DFT results

Task: estimate the r2SCAN meta-GGA result for Mg15Mn [P-6m2, #187].
Answer: d ln μ/d ln V of the magnetic moment μ 0.27 and B 40.5 GPa

Task: estimate the r2SCAN meta-GGA result for CrMnNi2 [I4/mmm, #139].
Answer: d ln μ/d ln V of the magnetic moment μ 0.94 and B 157 GPa

Q: What does r2SCAN meta-GGA give for Ti5Mn4Sn [P4/mmm, #123]?
A: The d ln μ/d ln V of the magnetic moment μ is 2.03 and the B is 71.5 GPa.

Task: estimate the r2SCAN meta-GGA result for MnPd4Au [C2/m, #12].
Answer: d ln μ/d ln V of the magnetic moment μ 0.27 and B 164 GPa

Q: What does r2SCAN meta-GGA give for La4YMg3 [P4/mmm, #123]?
A: The d ln μ/d ln V of the magnetic moment μ is 2.32 and the B is 33.1 GPa.

Q: What does r2SCAN meta-GGA give for Sc3Zr2In4 [C2/m, #12]?
A: The d ln μ/d ln V of the magnetic moment μ is 1.55 and the B is 80.1 GPa.

Q: What does r2SCAN meta-GGA give for FePd7 [I4/mmm, #139]?
A: The d ln μ/d ln V of the magnetic moment μ is 0.16 and the B is 185 GPa.

Task: estimate the r2SCAN+rVV10 result for Co2VTe3 [P21/m].
Answer: d ln μ/d ln V of the magnetic moment μ 1.03 and B 26.3 GPa